With SevenNet-0 (machine-learned potential), we obtain for Ca2CdO2I2 (C2/m, #12) (remark: without LO-TO splitting) an ω_max(Γ) of 469 cm^-1. With MACE-MPA-0 (machine-learned potential), we obtain for Ta8Ru3In (P4/mmm) a polycrystalline shear modulus in the Voigt-Reuss-Hill approximation of 52.35 GPa, an isotropic Young's modulus in the Voigt–Reuss–Hill (VRH) scheme of 145.1 GPa, an elastic modulus C11 of 281.5 GPa, an elastic modulus C12 of 195.2 GPa, an elastic modulus C13 of 186.0 GPa and an elastic modulus C33 of 232.1 GPa. With r2SCAN meta-GGA, we obtain for LiYbCd (P-6m2) a lattice constant a of 4.922 angstrom, a c lattice constant of 10.74 angstrom, a volumetric mass density of 6.464 g/cc, a mean distance to the closest neighbouring atom of 3.004 angstrom, a shortest center-to-vertex distance in the Yb coordination polyhedron of 3.312 angstrom and a largest Yb–ligand distance in the first coordination shell of 3.587 angstrom. With mBEEF, we obtain for cubic LaTiO3 (Pm-3m) (at 16 GPa) a density of electronic states g(E) within roughly 0.2 eV on either side of the Fermi level of 0.391 states/eV per atom.